Computed values

Crystal & Space group & System & Method & Remark & Result \\
\hline
H-covered Ge(111) with one adatom bound to each topmost Ge & - & etch step H(g) → H (on the site's own Ge), with the surface's Ge-Ge (the named bond) parted (the first reaction of H• near the Ge-Ge back bond of (*Ge)2GeH2; once the site has reacted with 1 H2), periodic slab with a lateral area of 1.25 nm² & HSE06-D3(BJ)//r2SCAN+rVV10 & not checked against measurements & reaction energy (from the separated reactants to the product) -1.24 eV \\
vanadium nitride & #187 & vacancy-mediated migration of gallium, substituting for V, as a complex with a vacant V site & RPBE on r2SCAN geometries & the same calculation in r2SCAN missed its lab check; a structure wasn't relaxed in its final electronic state & activation energy of diffusion at a fixed vacancy concentration 1.96 eV \\
amorphous In-Ga-Zn oxide (In:Ga:Zn = 3:1:1) & - & Zn atom (bonded to 4 O; 2.61 Å from the defect) at interstitial H (charge +1; as a hydroxyl; nearest metals In at 2.5 Å, Ga at 2.6 Å, Zn at 2.6 Å, In at 2.6 Å and In at 2.7 Å) & DFT (r2SCAN) & such values missed their lab check; a learned potential made the glass & quadrupole coupling C_Q of ⁶⁷Zn 25.6 MHz; field-gradient asymmetry η 0.45 \\
amorphous indium-zinc oxide (5:1 In:Zn) & - & O atom (bonded to 2 In and 1 Zn; to 3 In and 1 Zn without the defect; 2.45 Å from the defect) at interstitial H (charge +1; as a hydroxyl; nearest metals In at 2.7 Å, Zn at 2.7 Å, In at 2.8 Å, In at 2.9 Å and In at 3.2 Å) & LAK on r2SCAN geometries & such values missed their lab check; a learned potential made the glass; includes a lasting rearrangement of the glass & quadrupole coupling C_Q of ¹⁷O 4.00 MHz \\
interstitial Na near the interface of SiO2 on Si3N4 & - & 4.4 Å into the amorphous Si3N4 from interface 2, bonded to 4 N at charge +1, bonded to 4 N at charge -1 & hybrid DFT (HSE06) & one site in one model; a metastable level; this method missed its lab check & transition level above valence band of amorphous Si3N4 (+1/0) 2.86 eV; transition level below conduction band of amorphous Si3N4 (+1/0) 1.58 eV; transition level above valence band of amorphous SiO2 (+1/0) 5.20 eV; transition level below conduction band of amorphous SiO2 (+1/0) 2.27 eV; transition level above valence band of amorphous Si3N4 (0/-1) 1.63 eV; transition level below conduction band of amorphous Si3N4 (0/-1) 2.82 eV \\
the reaction SiH2I2* → SiHI2* + H* on Si-terminated PtSi(011) (axes b < a < c) precovered with 6.3 Cl per nm² & - & 1.58 nm² cell & r2SCAN+rVV10//rev-vdW-DF2 & the same calculation in rev-vdW-DF2 missed its lab check on clean surfaces' barriers; the surface itself rearranges & activation barrier from the adsorbed reactant 1.26 eV; reverse activation barrier from the separately adsorbed products 1.06 eV; energy of the transition state relative to the gas-phase reactant 0.92 eV \\
HfF4(100) surface & - & ligand transfer F* + TiCl4 → Cl* + TiFCl3, which hands Cl to a top Hf atom (originally bonded to 6 F; already with 2 Cl in place of as many F), lateral cell area of 1.52 nm² & transition-state theory on ωB97M-V//r2SCAN+rVV10 & r2SCAN+rVV10 missed its lab check on barriers; a higher saddle may lie on the way; other bonds change too; the barrier may be largely the molecule's release from another site; the products lie above the transition state; the saddle may be that of another motion & log10 of the rate of crossing the barrier in s⁻¹ (from the gas at 1 Torr, per free site, 150 °C) 3.0; log10 of the rate of crossing the barrier in s⁻¹ (from the gas at 1 Torr, per free site, 250 °C) 2.4; log10 of the rate of crossing the barrier in s⁻¹ (from the gas at 1 Torr, per free site, 350 °C) 2.0; log10 of the rate constant of crossing the barrier in s⁻¹ (from the adsorbed state, 150 °C) 4.2; log10 of the rate constant of crossing the barrier in s⁻¹ (from the adsorbed state, 250 °C) 5.8; log10 of the rate constant of crossing the barrier in s⁻¹ (from the adsorbed state, 350 °C) 6.9 \\
baddeleyite-type hafnium oxide & - & rhodium at the hafnium position, charge +1, spin 1, about C1 symmetry, nucleus: Hf with 7 O at 2.02 to 2.30 Å, 3.45 Å from the atom with the most spin & hybrid DFT (HSE06) & hardly checked against measurements for such a metal; the isotropic part lacks core polarization & isotropic ¹⁷⁷Hf hyperfine coupling a 4.12 MHz; axial ¹⁷⁷Hf hyperfine coupling b (A∥ = a + 2b) 0.57 MHz \\
a-InGaZnO (In:Ga:Zn = 3:2:1) & - & In atom (bonded to 6 O at 2.07 to 2.35 Å), sample 4, generated by quenching, no defect introduced & HSE06 on r2SCAN geometries & such values missed their lab check, which had only other elements; a learned potential made the glass & quadrupole coupling C_Q of ¹¹⁵In 227 MHz \\
(101) surface of α-cristobalite SiO2 with 4.9 Q³ silanols/nm² & - & band of the Si-O stretch of OH bonded to Si and Zr (one mode per cell) at the reacting site after the step O-SiMe3* + ZrCl4 → O-ZrCl3* + SiMe3Cl (earlier: SiMe3(NMe2) binds at O-H and loses NMe2 as HNMe2), lateral cell size 1.6 nm² & rev-vdW-DF2 & not checked against measurements; the product may have lower forms; less sure, as it couples to atoms that were held & infrared intensity (per cell, field normal to the surface) 26 km/mol \\
HZO & #7 & tantalum–lanthanum complex (Ta(Hf)–La(Zr)), polar orthorhombic phase, Hf and Zr in alternate (001) planes, charge -1, spin 1/2, about C1 symmetry, nucleus: Hf with 7 O at 2.05 to 2.26 Å, 3.83 Å from the atom with the most spin & DD-PBE0 on HSE06 geometries & hardly checked against measurements for such a metal; the isotropic part lacks core polarization & isotropic ¹⁷⁷Hf hyperfine coupling a 3.67 MHz; axial ¹⁷⁷Hf hyperfine coupling b (A∥ = a + 2b) 0.43 MHz \\
interstitial Ag in amorphous SiBCN containing 8% H & - & q = +1, EF = Eg/2 above the VBM, average of the lowest-energy sites of all cells & PBEsol on r2SCAN geometries & not checked against measurements; the glass is a bond-switching model; the guest binds to a flaw of the glass in some cells; the glass settled further in some cells & solution energy (against bulk Ag) 1.00 eV; solution energy (against a free Ag atom) -2.09 eV \\